We ran DFT (PBEsol) on Ag replacing Mg in MgPt2W [P4/mmm, no. 123] (1 out of 8) and found that its average DOS within approximately ±0.4 eV of the Fermi level is 0.482 states/eV per atom.